DFT results

LiWN2 (No. 194) was studied in DFT (PBE), where its magnetic moment per atom equals 0.00 Bohr magnetons per atom.
Within r2SCAN meta-GGA, rhombohedral CH3NH3GeCl3 is found to have a magnetic moment per atom of 0.00 Bohr magnetons per atom.
Within r2SCAN meta-GGA, GdMgOsB6 (No. 10) is found to have a magnetic moment per atom of 0.77 Bohr magnetons per atom.
K3Nb5O10 (No. 38) was studied in DFT (PBEsol), where its magnetic moment per atom equals 0.00 Bohr magnetons per atom.
Within r2SCAN meta-GGA, Au4Zn (No. 74) is found to have a magnetic moment per atom of 0.00 Bohr magnetons per atom.
KB2H7 (No. 31) was studied in DFT (PBE), where its magnetic moment per atom equals 0.00 Bohr magnetons per atom.
Within r²SCAN+rVV10, ilmenite-type MnSnO3 is found to have a magnetic moment per atom of 0.00 Bohr magnetons per atom.
CsBaInTe3 (No. 63) was studied in DFT (PBE), where its magnetic moment per atom equals 0.00 Bohr magnetons per atom.
Within DFT (PBE), Hf2RuAl3 (R-3m) is found to have a magnetic moment per atom of 0.00 Bohr magnetons per atom.
TlInI2 (No. 38) was studied in optB86b-vdW, where its magnetic moment per atom equals 0.00 Bohr magnetons per atom.
LiSbS2 (No. 25) was studied in r2SCAN meta-GGA, where its magnetic moment per atom equals 0.00 Bohr magnetons per atom.
Hf9Re2Al3 (P63/mmc) was studied in r2SCAN meta-GGA, where its magnetic moment per atom equals 0.00 Bohr magnetons per atom.